DFT results

At the GGA-PBEsol level, a (001)-oriented Mn2Ni4Zn3 surface in C2/m (14.7 Å thick) shows a N(E) within ~0.2 eV of EF of 0.607 states/eV per atom, an electron spin polarization in an energy window around EF of -9.33 % and a maximum spin magnetic moment on a single atom of 3.106 μB. According to MS0, a (010)-oriented Hf2TiN surface in Immm (8.1 Å thick) has a N(E) within ~0.2 eV of EF of 0.689 states/eV per atom. According to BEEF-vdW, a (110)-oriented PdAuIn2 surface in P4/mmm (4.7 Å thick) (remark: doubtful: the k-mesh, or the interpolation on it, may be too coarse) has a N(E) within ~0.2 eV of EF of 0.303 states/eV per atom. At the GGA-PBEsol level, a (110)-oriented SrSn4 surface in Cmcm (4.6 Å thick) shows a N(E) within ~0.2 eV of EF of 0.313 states/eV per atom. At the r²SCAN level, SrAuSn2 in Cmcm (remark: doubtful) shows a N(E) within ~0.2 eV of EF of 0.287 states/eV per atom. According to HSEsol, a (110)-oriented MnRh2Al3 surface in P4/mmm (8.3 Å thick) has a N(E) within ~0.2 eV of EF of 0.321 states/eV per atom, an electron spin polarization in an energy window around EF of -12.00 % and a maximum spin magnetic moment on a single atom of 3.835 μB. At the LDA+SOC level, a (0001) film of Fe (about 8 Å thick) shows a N(E) within ~0.2 eV of EF of 1.614 states/eV per atom, a maximum spin magnetic moment on a single atom of 0.789 μB and a highest atom-resolved orbital moment mL in absolute value of 0.022 μB. According to HSE, a (110)-oriented Ti2Al3 surface in P4/m (13.3 Å thick) has a N(E) within ~0.2 eV of EF of 0.547 states/eV per atom. At the r²SCAN level, a (100)-oriented CaRuCoSi2 surface in I-4m2 (8.0 Å thick) shows a N(E) within ~0.2 eV of EF of 0.570 states/eV per atom. At the GGA-PBEsol level, a (11-20)-oriented NbMoN2 surface in P6_3/mmc (5.8 Å thick) shows a N(E) within ~0.2 eV of EF of 0.544 states/eV per atom. At the GGA-PBEsol level, a (001) film of AuCuIn (about 14 Å thick (on the ordered crystal's own axes)) shows a N(E) within ~0.2 eV of EF of 0.317 states/eV per atom. At the GGA-PBEsol level, a (11-20)-oriented Co4NiAl3 surface in R3m (5.2 Å thick) shows a N(E) within ~0.2 eV of EF of 1.097 states/eV per atom, an electron spin polarization in an energy window around EF of -62.83 % and a maximum spin magnetic moment on a single atom of 1.894 μB. According to r²SCAN, orthorhombic SrCuO2 has a N(E) within ~0.2 eV of EF of 0.168 states/eV per atom. According to GGA-PBEsol, LaAuCuGa2 in P4/nmm has a N(E) within ~0.2 eV of EF of 0.589 states/eV per atom. According to SCAN+rVV10, a (110)-oriented TiMoSn surface in I4/mmm (6.7 Å thick) has a N(E) within ~0.2 eV of EF of 1.008 states/eV per atom. According to r²SCAN, LaFeIrSi2 in I-4m2 has a N(E) within ~0.2 eV of EF of 0.498 states/eV per atom. At the r2SCAN+SOC level, the (100) surface of Hf4AlP in I422 (16.3 Å film) shows a N(E) within ~0.2 eV of EF of 0.469 states/eV per atom. At the HSE level, a (10-10)-oriented Mg2YPd4Al surface in R-3m (6.5 Å thick) (remark: doubtful) shows a N(E) within ~0.2 eV of EF of 0.301 states/eV per atom. According to HISS, the (010) surface of V7Ru5 in Cmmm (18.9 Å film) has a N(E) within ~0.2 eV of EF of 0.638 states/eV per atom. According to r²SCAN, the (111) surface of BaBi3 in Pm-3m (5.8 Å film) (remark: doubtful) has a N(E) within ~0.2 eV of EF of 0.368 states/eV per atom. According to mBEEF, VW3CN3 in P3m1 has a N(E) within ~0.2 eV of EF of 0.431 states/eV per atom. At the MS1 level, a (100)-oriented In4GaTe5 surface in Immm (8.6 Å thick) shows a N(E) within ~0.2 eV of EF of 0.358 states/eV per atom. At the HSE level, a (10-10)-oriented Co3Zn surface in R-3m (4.3 Å thick) shows a N(E) within ~0.2 eV of EF of 0.243 states/eV per atom, an electron spin polarization in an energy window around EF of -7.73 % and a maximum spin magnetic moment on a single atom of 2.122 μB. At the BEEF-vdW level, a (100)-oriented IrPt4Pd3 surface in I4/mmm (9.7 Å thick) (remark: doubtful) shows a N(E) within ~0.2 eV of EF of 1.726 states/eV per atom. According to r²SCAN, a (10-10)-oriented Y3Pt2AgIn3 surface in P-62m (20.0 Å thick) (remark: doubtful) has a N(E) within ~0.2 eV of EF of 0.528 states/eV per atom. At the LDA level, a (010)-oriented AuCu5 surface in Cmmm (11.0 Å thick) (remark: doubtful) shows a N(E) within ~0.2 eV of EF of 0.268 states/eV per atom. At the r2SCAN+SOC level, a (100)-oriented ZrRhCuSi2 surface in I-4m2 (7.5 Å thick) shows a N(E) within ~0.2 eV of EF of 0.652 states/eV per atom. At the r2SCAN+SOC level, the (110) surface of TiNb in I4/mmm (11.4 Å film) shows a N(E) within ~0.2 eV of EF of 1.427 states/eV per atom. According to r²SCAN, the (110) surface of La5Ga4Al in P4/mmm (10.5 Å film) has a N(E) within ~0.2 eV of EF of 0.634 states/eV per atom. According to GGA-PBEsol, a (100)-oriented Au2Zn2Al surface in Cmc2_1 (8.7 Å thick) (remark: doubtful) has a N(E) within ~0.2 eV of EF of 0.270 states/eV per atom. According to r²SCAN, a (11-20)-oriented SrMgGa4 surface in P-6m2 (11.0 Å thick) has a N(E) within ~0.2 eV of EF of 0.429 states/eV per atom. According to N12, a (001)-oriented Co5Pt2 surface in C2/m (11.4 Å thick) has a N(E) within ~0.2 eV of EF of 1.195 states/eV per atom, an electron spin polarization in an energy window around EF of -73.56 % and a maximum spin magnetic moment on a single atom of 1.853 μB.